Computed values

| Crystal | Symmetry | Theory | Result |
|---|---|---|---|
| tetragonal CsBaSb | P4/nmm | r2SCAN+rVV10 shifted to the HSE06 gap | computed blueshift of the absorption onset from the bandgap 0.25 eV; direct-transition absorption onset at α = 10 × 10⁴ cm⁻¹ 2.30 eV; direct-transition absorption coefficient α(589 nm) 7.4 per μm; limiting efficiency of a 0.5-micrometre-thick solar cell based on the direct absorption spectrum 20.9 % |
| rhombohedral LaPd$_{4}$In$_{3}$ | R$\bar{3}$m | DFT (r2SCAN) | closest Pd–In contact distance 2.70 Å; closest La–Pd contact distance 3.18 Å |
| triclinic Hf$_{2}$ON$_{2}$ | P1 | r2SCAN shifted to the HSE06 gap | refractive index at 589 nm in a direction 30° from the a axis 2.55; 589 nm refractive index for polarization 24° off the c-axis 2.57; refractive index at 589 nm in a direction 29° from the b axis 2.59 |
| Rb6Si2OS6 | P21/c | r2SCAN+rVV10 | closest Si–O contact distance 1.64 Å; closest Si–S contact distance 2.12 Å; closest Rb–S contact distance 3.22 Å |
| triclinic TlAg$_{2}$OsCl$_{8}$ | P$\bar{1}$ | r2SCAN+rVV10 | Tl 6s PDOS per atom integrated over occupied states 2.0; band center ε_6s − E$_{VBM}$ of occupied Tl states -3.70 eV; Tl 6p PDOS per atom integrated over occupied states 0.8; Ag 4d PDOS per atom integrated over occupied states 9.8; band center ε_4d − E$_{VBM}$ of occupied Ag states -2.34 eV; Os 5d PDOS per atom integrated over occupied states 5.9 |
| RbCoOs2O8 | C2/m | r2SCAN+U | volume per atom 16.6 Å³ per atom |
| hexagonal BaPdAu | P$\bar{6}$m2 | DFT (r2SCAN) | R at λ = 450 nm 42 %; R at λ = 550 nm 37 %; R at λ = 633 nm 38 %; R at λ = 650 nm 38 % |
| tetragonal ScRuPdAl | P4mm | DFT (r2SCAN) | imaginary part of the interband dielectric function at 3 eV 12; imaginary part of the interband dielectric function at 5 eV 12 |
| triclinic C$_{7}$H$_{14}$ClN$_{10}$O$_{6}$Sm | P$\bar{1}$ | r2SCAN+rVV10 | density-of-states mass m$_{d}$* for holes 14 m_0; 300 K effective density of valence-band states N$_{V}$ 1.3e+21 cm⁻³; energy separation ΔE to the next valence band 0.04 eV |
| tetragonal CrPd$_{5}$Au$_{2}$ | I4/mmm | DFT (r2SCAN) | average Cr Bader charge 1.03 e; average Pd Bader charge -0.08 e; average Au Bader charge -0.31 e |
| tetragonal Pd$_{2}$PtCu$_{5}$ | I4/mmm | DFT (r2SCAN) | volume-specific absorption cross-section σ$_{abs}$/V of a small sphere in H₂O (400–700 nm) 19 μm²/μm³; volume-specific absorption cross-section σ$_{abs}$/V of a small sphere in H₂O (700–1350 nm) 4.1 μm²/μm³ |
| orthorhombic EuAuGe | Imm2 | DFT (r2SCAN) | closest Au–Ge contact distance 2.66 Å; closest Eu–Ge contact distance 3.12 Å; closest Eu–Au contact distance 3.14 Å |
| tetragonal MoRhPt | I4mm | DFT (r2SCAN) | lightness in the CIE L*a*b* color space 87; CIE 1976 a* coordinate -1; CIELAB b* 2; CIELAB chroma C* 2 |
| CaYF5 | C2/c | hybrid DFT (HSE06) | computed direct gap E$_{g}$^dir 9.44 eV; computed band gap in the presence of spin-orbit coupling 9.44 eV |
| rhombohedral ScNb$_{2}$Fe$_{9}$ | R$\bar{3}$m | DFT (r2SCAN) | site-projected magnetic moment of Sc -0.44 μ_B; site-projected magnetic moment of Nb -0.81 μ_B |
| monoclinic Y$_{4}$Ir$_{2}$InGe$_{4}$ | C2/m | DFT (r2SCAN) | volume per atom 20.5 Å³ per atom |